Simulation summary

DFT-r2SCAN gives F solute at the fcc Cu Σ5 (001) twist grain boundary (substituting on the most compressed Cu site, one solute atom per 0.64 nm²) (remark: this method missed its lab check) an energy of the segregated solute minus that of the solute on a substitutional site in bulk Cu of -0.07 eV.